According to DFT-r2SCAN, Mo$_{2}$WPt$_{6}$Cu$_{3}$ (Cmmm) has an a of 3.915 Å, a cell parameter along the b axis of 11.72 Å, a lattice parameter c of 7.482 Å, a ρ$_{calc}$ of 16.80 g cm⁻³, an average nearest-neighbor distance of 2.686 Å and an average distance between Cu and its 12 nearest neighbours of 2.703 Å.
At the EAM (force field) level, the (001) face of CoPd$_{2}$ (Immm) (8.1 Å film) shows a surface energy per unit area of 1.88 J/m^2.
According to DFT-HSE06, a neutral V-on-Al antisite in ZnVAlO4 (Imma) (28-atom cell) has a net spin magnetic moment per cell of 10 μB and a largest local spin magnetic moment μ$_{spin}$ of 1.659 μB.
At the DFT-PBEsol level, a neutral vanadium-on-Ta antisite in V$_{2}$NbTa$_{2}$C$_{5}$ (R$\bar{3}$m) (40-atom cell, from the pure elements) shows an E$_{f}$ of 0.36 eV.